Computed values

- wurtzite AlN (space group No. 186), Be_{Al}–Ge_{Al} complex, charge +1, C1 symmetry: RPBE at r2SCAN's lattice average distance between the defect Be atom and 2 neighboring N atoms 1.708 angstrom